gaseous CoFCl2, name: dichlorofluorocobalt by r2SCAN-D4//ωB97X-D3(BJ) (remark: not checked against measurements; this method's vertical and adiabatic electronic energies are in an impossible order, so at least one is poor) -> first vertical ionization energy 11.09 eV, adiabatic ionization energy (rearranged cation) 11.64 eV
gaseous Y(allyl)3, name: tris(allyl)yttrium by B2GP-PLYP-D3(BJ)//ωB97X-D3(BJ) (remark: not checked against measurements) -> first vertical ionization energy 7.29 eV, adiabatic IE 7.09 eV, AEA 0.32 eV, negative-ion vertical detachment energy 0.44 eV
gaseous Co(acac)(CO), name: (acetylacetonato)(carbonyl)cobalt by ωB97M-V//ωB97X-D3(BJ) (remark: not checked against measurements) -> first vertical ionization energy 7.61 eV, adiabatic IE 6.95 eV
gaseous Sb(SiMe3)Cl2, name: dichloro(trimethylsilyl)antimony by PBE0-D3(BJ)//ωB97X-D3(BJ) (remark: not checked against measurements) -> first vertical ionization energy 8.40 eV, adiabatic IE 7.94 eV, EA (vertical) 0.39 eV, AEA 1.75 eV, negative-ion vertical detachment energy 3.39 eV
gaseous NbCl4(OtBu), name: (tert-butoxo)tetrachloroniobium by PBE0-D3(BJ)//ωB97X-D3(BJ) (remark: not checked against measurements) -> first vertical ionization energy 9.98 eV, EA (vertical) 2.30 eV, AEA 2.66 eV, negative-ion vertical detachment energy 2.92 eV
gaseous TiH(vinyl)3, name: hydridotrivinyltitanium by ωB97M-V//ωB97X-D3(BJ) (remark: not checked against measurements) -> first vertical ionization energy 9.22 eV, adiabatic ionization energy (rearranged cation) 5.57 eV, electron affinity (adiabatic, anion rearranged) 1.21 eV, vertical detachment energy of the rearranged anion 1.80 eV
gaseous Hf(SiCl3)(NMe2)3, name: tris(dimethylamido)(trichlorosilyl)hafnium by B2GP-PLYP-D3(BJ)//ωB97X-D3(BJ) (remark: not checked against measurements) -> first vertical ionization energy 8.44 eV, adiabatic ionization energy (rearranged cation) 7.37 eV, AEA 0.35 eV, negative-ion vertical detachment energy 1.10 eV
gaseous WCl4(NH2), name: amidotetrachlorotungsten by CCSD(T)//ωB97X-D3(BJ) (remark: not checked against measurements) -> first vertical ionization energy 8.47 eV, adiabatic IE 8.33 eV, EA (vertical) 2.74 eV, AEA 3.02 eV, negative-ion vertical detachment energy 3.21 eV
gaseous GaMe2(iBu), name: isobutyldimethylgallium by CCSD(T)//ωB97X-D3(BJ) -> first vertical ionization energy 9.09 eV
gaseous PdCpH, name: (cyclopentadienyl)hydridopalladium by r2SCAN-D4//ωB97X-D3(BJ) (remark: not checked against measurements) -> first vertical ionization energy 7.39 eV, adiabatic ionization energy (rearranged cation) 6.53 eV, EA (vertical) 1.10 eV, AEA 1.49 eV
gaseous Ni(allyl)(hfac), name: (allyl)(hexafluoroacetylacetonato)nickel by PBE0-D3(BJ)//ωB97X-D3(BJ) (remark: not checked against measurements; the double hybrid and the other functionals disagree) -> first vertical ionization energy 8.10 eV
gaseous Sb(tBu)Cl2, name: (tert-butyl)dichloroantimony by B2GP-PLYP-D3(BJ)//ωB97X-D3(BJ) (remark: not checked against measurements) -> first vertical ionization energy 8.97 eV, adiabatic IE 8.43 eV, AEA 1.42 eV, negative-ion vertical detachment energy 2.93 eV
gaseous WOCl4(py), name: tetrachlorooxo(pyridine)tungsten by ωB97M-V//ωB97X-D3(BJ) (remark: not checked against measurements) -> first vertical ionization energy 10.25 eV, adiabatic IE 9.40 eV, EA (vertical) 3.13 eV, negative-ion vertical detachment energy 3.63 eV
gaseous W(CO)5(thf), name: pentacarbonyl(tetrahydrofuran)tungsten by B2GP-PLYP-D3(BJ)//ωB97X-D3(BJ) (remark: not checked against measurements) -> first vertical ionization energy 7.53 eV, adiabatic IE 7.34 eV, EA (vertical) 0.33 eV, adiabatic EA with the anion optimized to a complex of weakly interacting fragments 1.00 eV, VDE (anion optimizes to a loose complex of fragments) 2.40 eV